Computed values

formula	symmetry	theory	average unscreened plasma frequency [eV]
Ag1 Sn1 Te2	P4/mmm, no. 123	r2SCAN+rVV10, from the Fermi surface	4.97
Pd4 Sn1	I4/m, no. 87	r2SCAN, from the Fermi surface	5.96
CaRhCu	Imma	r2SCAN, from the Fermi surface	3.74
As2 Mg1 Sn2	R-3m, no. 166	r2SCAN+rVV10, from the Fermi surface	3.71
Ge1 Pt1 Sr1 Zn3	P-6m2, no. 187	r2SCAN, from the Fermi surface	4.65
As1 Ni1 Ta1	Pnma, no. 62	r2SCAN+rVV10, from the Fermi surface	2.24
Nb2 W1 Zr1	Fm-3m, no. 225	r2SCAN, from the Fermi surface	7.70
Ge2 Ni3 Sr1	P63/mmc, no. 194	r2SCAN, from the Fermi surface	4.86